Simulation summary

r²SCAN+rVV10 run on chlorine-covered α-cristobalite SiO2(101) at 4.9 Cl atoms/nm², etch step (*O)3SiCl + HCl(g) → (*O)2SiCl2 + *OH (HCl breaking the Si-O back bond), 1.63 nm² slab model finished: length of the new Si-Cl bond in the product = 2.04 Å, length of the new O-H bond in the product = 0.96 Å